Computed values

| compound | symmetry | theory | remark | result |
|---|---|---|---|---|
| Pt4Cu | I4/m, No. 87 | HISS | - | computed bandgap energy 0.00 eV |
| CsCuClBr | Cmcm | r2SCAN | doubtful | mh* (harmonic average over directions) 3.250 m₀ |